Computed values

ordered Co₂Hf₀.₅Zr₀.₅Si₂ (C2/m) (-2% [100] uniaxial strain) was studied in DFT (PBEsol), where its calculated band gap equals 0.00 eV.

HfNbB4 (P6/mmm) was studied in WC, where its formation energy from the elements equals -0.97 eV/atom.